{"formula": "LiSH·H₂O", "sg": "C2/m", "xc": "r²SCAN+rVV10", "elastic constant (C11) [GPa]": 33.0, "elastic constant (C12) [GPa]": 21.5, "elastic constant (C13) [GPa]": 13.3, "elastic constant (C22) [GPa]": 34.7, "elastic constant (C23) [GPa]": 15.7, "elastic constant (C33) [GPa]": 51.7}
{"formula": "CoNi₂", "sg": "Pm", "xc": "r2SCAN meta-GGA", "elastic constant (C11) [GPa]": 354, "elastic constant (C12) [GPa]": 167, "elastic constant (C13) [GPa]": 132, "elastic constant (C22) [GPa]": 367, "elastic constant (C23) [GPa]": 141, "elastic constant (C33) [GPa]": 389}
{"formula": "HfCuGaGe", "sg": "P4/nmm", "xc": "r2SCAN meta-GGA", "elastic constant (C11) [GPa]": 217, "elastic constant (C12) [GPa]": 99.1, "elastic constant (C13) [GPa]": 80.9, "elastic constant (C33) [GPa]": 174, "elastic constant (C44) [GPa]": 75.0, "elastic constant (C66) [GPa]": 107}
{"formula": "BiSb₇", "sg": "Pm", "xc": "r²SCAN+rVV10", "elastic constant (C44) [GPa]": 51.2, "elastic constant (C55) [GPa]": 17.7, "elastic constant (C66) [GPa]": 14.8, "elastic constant (C15) [GPa]": 17.3, "elastic constant (C25) [GPa]": 7.0, "elastic constant (C35) [GPa]": 5.2}
{"formula": "Sc₃SeS₂", "sg": "Immm", "xc": "r2SCAN meta-GGA", "elastic constant (C44) [GPa]": 35.4, "elastic constant (C55) [GPa]": 99.8, "elastic constant (C66) [GPa]": 34.4}
{"formula": "NbVFe₂Sb₂", "sg": "Pm", "xc": "r2SCAN meta-GGA", "elastic constant (C11) [GPa]": 213, "elastic constant (C12) [GPa]": 101, "elastic constant (C13) [GPa]": 51.9, "elastic constant (C22) [GPa]": 219, "elastic constant (C23) [GPa]": 52.6, "elastic constant (C33) [GPa]": 264}
{"formula": "Hf₃Co₈Pd", "sg": "R3m", "xc": "r2SCAN meta-GGA", "elastic constant (C11) [GPa]": 271, "elastic constant (C12) [GPa]": 143, "elastic constant (C13) [GPa]": 126, "elastic constant (C33) [GPa]": 301, "elastic constant (C44) [GPa]": 46.6, "elastic constant (C14) [GPa]": -9.0}
{"formula": "Ni3Rh3Ga2", "sg": "Pmmm", "xc": "r2SCAN meta-GGA", "elastic constant (C11) [GPa]": 373, "elastic constant (C12) [GPa]": 93.0, "elastic constant (C13) [GPa]": 196, "elastic constant (C22) [GPa]": 330, "elastic constant (C23) [GPa]": 173, "elastic constant (C33) [GPa]": 256}